Simulation summary

Within r2SCAN+rVV10, a surface O atom (bonded to 3 Hf; 3.9 Å below the adsorbate-free surface's top heavy atom) beside reacted GeCl4 (split into Cl3Ge (on O) and Cl (on Hf)) on amorphous HfO2 surface with OH at an areal density of 6.7 nm⁻² (at a coverage of 0.84/nm²) (remark: one small patch, and a learned potential made the glass; other products may be lower) is found to have a min. O-Hf bond distance of 2.00 Å and a maximum O–Hf bond length of 2.15 Å.